Computed values

Crystal  Space group  System  Functional  Remark  Result
manganese(II) chloride  -  two-dimensional (2D) nanosheet  GGA-PBEsol  not the ground state  ionization potential 6.13 eV
Ni3Cu  I4/mmm  -  BLYP  -  calculated electronic band gap 0.00 eV